Simulation summary

[PBEsol] Cs2PbSnI5Cl (Pmmm) (remark: doubtful: it includes the strain energy of another functional's geometry): Cs2PbSnCl6–Cs2PbSnI6 mixing energy (P4/mmm endmembers as reference) = 31.23 meV per atom
[PBEsol] Cs2PbSnICl5 (Pmmm) (remark: doubtful: it includes the strain energy of another functional's geometry): Cs2PbSnCl6–Cs2PbSnI6 mixing energy (P4/mmm endmembers as reference) = 28.97 meV per atom